{"compound": "reaction Ni(CH3CH(CH3)NC(CH3)NC(CH3)CH3)(iPr-amd)* → Ni(iPr-amd)* + CH3CH(CH3)NC(CH3)NC(CH3)CH3* on Al-terminated NiAl(100)", "system": "iPr-amd: N,N'-diisopropylacetamidinate", "method": "harmonic transition-state theory on rev-vdW-DF2", "remark": "this method missed its lab check on barriers; only an estimate, as no saddle converged", "200 °C forward rate constant, log10(k/s⁻¹)": 6.0, "300 °C forward rate constant, log10(k/s⁻¹)": 7.2, "400 °C forward rate constant, log10(k/s⁻¹)": 8.0, "log10 of the reverse rate constant in s⁻¹ at 300 °C, per site at unit coverages": -4.8}
{"compound": "reaction MoCp(CO)2(NO)* → Mo(CO)2(NO)* + (Cp)* on Mo(110) precovered with 9.1 CO per nm²", "system": "slab cell with a surface area of 1.75 nm²", "method": "harmonic transition-state theory on rev-vdW-DF2", "remark": "this method missed its lab check on clean surfaces' barriers; an adsorbed state may be short-lived; a lower path may have been missed; only an estimate, as no saddle converged; may be too fast, as any rise to the separated fragments isn't counted", "200 °C forward rate constant, log10(k/s⁻¹)": -31.6, "300 °C forward rate constant, log10(k/s⁻¹)": -23.1, "400 °C forward rate constant, log10(k/s⁻¹)": -17.1}
{"compound": "reaction Al(iPr-amd)(CH3)* → Al(iPr-amd)* + CH3* on Al-terminated Ni2Al3(10-11)", "system": "iPr-amd: N,N'-diisopropylacetamidinate", "method": "harmonic transition-state theory on optB88-vdW//rev-vdW-DF2", "remark": "the same calculation in rev-vdW-DF2 missed its lab check on barriers; a much lower path may exist", "200 °C forward rate constant, log10(k/s⁻¹)": 2.2, "300 °C forward rate constant, log10(k/s⁻¹)": 4.5, "400 °C forward rate constant, log10(k/s⁻¹)": 6.2, "log10 of the reverse rate constant in s⁻¹ at 300 °C, per site at unit coverages": 6.8}
{"compound": "the reaction AlH3Cl* → AlH3* + Cl* on Al-terminated D023-ZrAl3(110)", "method": "harmonic transition-state theory on optB88-vdW//rev-vdW-DF2", "remark": "the same calculation in rev-vdW-DF2 missed its lab check on barriers", "200 °C forward rate constant, log10(k/s⁻¹)": 11.4, "300 °C forward rate constant, log10(k/s⁻¹)": 11.6, "400 °C forward rate constant, log10(k/s⁻¹)": 11.8, "log10 of the reverse rate constant in s⁻¹ at 300 °C, per site at unit coverages": 8.3}